{"compound": "CaMgAg2Au4", "space_group": "#166", "method": "DFT-r2SCAN", "remark": "elastically unstable", "single-crystal elastic constant C11 [GPa]": 131, "single-crystal elastic constant C12 [GPa]": 76.8, "single-crystal elastic constant C13 [GPa]": 61.8, "single-crystal elastic constant C33 [GPa]": 121, "single-crystal elastic constant C44 [GPa]": 6.5, "single-crystal elastic constant C14 [GPa]": -16.9}
{"compound": "C10H18Cu2N4O10", "space_group": "P-1", "method": "r²SCAN+rVV10", "single-crystal elastic constant C24 [GPa]": 0.9, "single-crystal elastic constant C25 [GPa]": -3.4, "single-crystal elastic constant C26 [GPa]": -4.7, "single-crystal elastic constant C34 [GPa]": 7.9, "single-crystal elastic constant C35 [GPa]": -1.4, "single-crystal elastic constant C36 [GPa]": -3.9}
{"compound": "Mn2Fe3Cr(PO4)6", "space_group": "#1", "method": "r²SCAN+U", "single-crystal elastic constant C11 [GPa]": 181, "single-crystal elastic constant C12 [GPa]": 114, "single-crystal elastic constant C13 [GPa]": 92.9, "single-crystal elastic constant C22 [GPa]": 207, "single-crystal elastic constant C23 [GPa]": 102, "single-crystal elastic constant C33 [GPa]": 213}
{"compound": "Ca2IrPdN", "space_group": "#123", "method": "DFT-r2SCAN", "single-crystal elastic constant C11 [GPa]": 130, "single-crystal elastic constant C12 [GPa]": 25.1, "single-crystal elastic constant C13 [GPa]": 55.5, "single-crystal elastic constant C33 [GPa]": 454, "single-crystal elastic constant C44 [GPa]": 28.8, "single-crystal elastic constant C66 [GPa]": 12.9}
{"compound": "Ca6Zn5Ge", "space_group": "#65", "method": "DFT-r2SCAN", "single-crystal elastic constant C44 [GPa]": 37.1, "single-crystal elastic constant C55 [GPa]": 37.3, "single-crystal elastic constant C66 [GPa]": 16.6}
{"compound": "C20H14N2", "space_group": "P-1", "method": "r²SCAN+rVV10", "single-crystal elastic constant C24 [GPa]": 9.9, "single-crystal elastic constant C25 [GPa]": 10.5, "single-crystal elastic constant C26 [GPa]": 15.2, "single-crystal elastic constant C34 [GPa]": -0.3, "single-crystal elastic constant C35 [GPa]": -1.2, "single-crystal elastic constant C36 [GPa]": 0.4}
{"compound": "CoAlGe", "space_group": "#62", "method": "DFT-r2SCAN", "single-crystal elastic constant C44 [GPa]": 58.2, "single-crystal elastic constant C55 [GPa]": 103, "single-crystal elastic constant C66 [GPa]": 80.4}
{"compound": "HoCu4Al8", "space_group": "#139", "method": "DFT-r2SCAN", "single-crystal elastic constant C11 [GPa]": 210, "single-crystal elastic constant C12 [GPa]": 73.0, "single-crystal elastic constant C13 [GPa]": 62.6, "single-crystal elastic constant C33 [GPa]": 219, "single-crystal elastic constant C44 [GPa]": 68.5, "single-crystal elastic constant C66 [GPa]": 83.0}
{"compound": "Zr4Au2In5", "space_group": "P2/m", "method": "DFT-r2SCAN", "single-crystal elastic constant C44 [GPa]": 53.6, "single-crystal elastic constant C55 [GPa]": 53.1, "single-crystal elastic constant C66 [GPa]": 56.8, "single-crystal elastic constant C15 [GPa]": -3.9, "single-crystal elastic constant C25 [GPa]": 6.5, "single-crystal elastic constant C35 [GPa]": 0.2}
{"compound": "Y5Ru2O12", "space_group": "#12", "method": "DFT-r2SCAN", "single-crystal elastic constant C46 [GPa]": 8.7}
{"compound": "Ta2NbSe2S4", "space_group": "#8", "method": "r²SCAN+rVV10", "single-crystal elastic constant C44 [GPa]": 9.8, "single-crystal elastic constant C55 [GPa]": 10.8, "single-crystal elastic constant C66 [GPa]": 60.7, "single-crystal elastic constant C15 [GPa]": -2.7, "single-crystal elastic constant C25 [GPa]": 2.3, "single-crystal elastic constant C35 [GPa]": -0.1}
{"compound": "LiEu2Fe2N3", "space_group": "C2/c", "method": "DFT-r2SCAN", "single-crystal elastic constant C44 [GPa]": 51.4, "single-crystal elastic constant C55 [GPa]": 65.5, "single-crystal elastic constant C66 [GPa]": 59.4, "single-crystal elastic constant C15 [GPa]": -15.9, "single-crystal elastic constant C25 [GPa]": 5.4, "single-crystal elastic constant C35 [GPa]": -4.3}